Ir₄Mo₂NbTaSi₄ in Pm, No. 6, -2.4% biaxial strain parallel to (001) | GGA-PBEsol (remark: doubtful) | energy relative to the unstrained cell 25.40 meV/atom
GaAlO3 in Cm, -2% biaxial strain in the (001) plane | MACE-MPA-0 (machine-learned potential) | energy relative to the unstrained cell 9.066 meV/atom | mean in-plane stress, positive in tension -7.015 GPa
MoWTe₄, atomically thin sheet, both in-plane lattice constants changed by +2.4% | GGA-PBE | energy relative to the unstrained cell 12.86 meV/atom | mean in-plane stress, positive in tension 2.269 N/m
SnTiPb₂O₆ in P4mm, No. 99, uniaxial [001] strain of -2.4% | MACE-MPA-0 (machine-learned potential) | energy relative to the unstrained cell 1.390 meV/atom | uniaxial stress, positive in tension -1.549 GPa
CoRu₃ in Imm2, No. 44, uniaxial [010] strain of +3% | PBE+rVV10L (remark: doubtful) | energy relative to the unstrained cell 16.51 meV/atom | uniaxial stress, positive in tension 13.64 GPa
CuAu-ordered GaAlAs2 in P-4m2, +2% biaxial strain in the (001) plane, other dimensions held | DFT-LDA | energy relative to the unstrained cell 8.954 meV/atom | mean in-plane stress, positive in tension 3.084 GPa
rutile titanium dioxide in P4₂/mnm, No. 136, -1% biaxial strain parallel to (001) | Buckingham (force field) | energy relative to the unstrained cell 2.935 meV/atom | mean in-plane stress, positive in tension -4.712 GPa
GaGeSiO₆ in P2, No. 3, -1.5% biaxial strain parallel to (010) | MACE-MPA-0 (machine-learned potential) | energy relative to the unstrained cell 1.320 meV/atom | mean in-plane stress, positive in tension -0.867 GPa